O vacancy with 2 added H atoms near the monoclinic HfO<sub>2</sub>(001)/amorphous SiO<sub>2</sub> interface, 2.5 Å into the monoclinic HfO2 from interface 1
functional: HISS
remark: one site in one model; a metastable level in HSE06; the passivant doesn't stay bonded at the defect; its depth differs with its charge; the same calculation in HSE06 missed its lab check
E<sub>t</sub> − E<sub>V</sub> (+4/+3, m-HfO<sub>2</sub>): 3.17 eV
E<sub>t</sub> − E<sub>V</sub> (+3/+2, m-HfO<sub>2</sub>): 1.93 eV